Simulation summary

With DD-RSH-CAM, we obtain for As on Zn's site in zinc-blende ZnSe in F-43m a shortest As–Se separation, defect charge +3 of 2.36 Å, a displacement of As from the lattice site in charge state +3 of 0.02 Å, a shortest As–Se separation, defect charge +2 of 2.45 Å, a displacement of As from the lattice site in charge state +2 of 0.04 Å, a shortest As–Se separation, defect charge +1 of 2.50 Å and a displacement of As from the lattice site in charge state +1 of 0.15 Å.
Calculations on As on Sb's site in orthorhombic Sb2Se3 in Pnma (on the 4c site with 5 Se neighbours at a mean 2.84 Å) with hybrid DFT (HSE06) (remark: this charge state isn't settled) yield a shortest As–Se separation, defect charge +2 of 2.37 Å, a displacement of As from the lattice site in charge state +2 of 0.44 Å, a shortest As–Se separation, defect charge 0 of 2.38 Å, a displacement of As from the lattice site in charge state 0 of 0.27 Å, a shortest As–Se separation, defect charge -2 of 2.38 Å and a displacement of As from the lattice site in charge state -2 of 0.85 Å.
Calculations on interstitial As in 2H-MoSe2 in P63/mmc with DD-RSH-CAM yield a shortest As–Se separation, defect charge +3 of 2.57 Å, a shortest As–Se separation, defect charge +2 of 2.57 Å, a shortest As–Se separation, defect charge 0 of 2.18 Å and a shortest As–Se separation, defect charge -1 of 2.17 Å.
With r2SCAN+rVV10, we obtain for interstitial As in 2H-WSe2 in P63/mmc a shortest As–Se separation, defect charge +2 of 2.58 Å, a shortest As–Se separation, defect charge 0 of 2.17 Å and a shortest As–Se separation, defect charge -1 of 2.18 Å.